Formula; Space group; System; Functional; Electron effective mass [electron masses]
ordered In0.125Ga0.875Se; P3m1; -; r2SCAN+rVV10; 0.14
aktashite (As4Cu6Hg3S12); -; -; DFT-PBEsol; 0.09
MgO2Sn; P4mm; under 6 GPa pressure; PBEsol+D3; 0.54
Cu8O2SSe; F-43m; -; DFT-PBEsol; 0.55
AlAsIn7P7; Pm; biaxial ε_∥ = +0.5%, (001) plane; DFT-PBEsol; 0.05
ScTaO4; Cmc21; -; DFT-PBE; 2.28
ordered Ge0.5Si2.5N4; Pm; -1% [010] uniaxial strain; GFN1-xTB (tight binding); 0.89
SnSiSe2F2; Pmn21; -; rev-vdW-DF2; 3.84